With r²SCAN-L, we obtain for tetragonal SrInBi2 intermetallic in P4/mmm a near-Fermi-level density of states (DOS, window half-width ≈ 0.4 eV) of 0.480 states/eV per atom. Calculations on trigonal VMo2TaS8 (vanadium molybdenum tantalum sulfide) in P3m1 with r2SCAN (remark: doubtful) yield a near-Fermi-level density of states (DOS, window half-width ≈ 0.4 eV) of 0.231 states/eV per atom and a spin polarization around the Fermi energy of -14.00 %.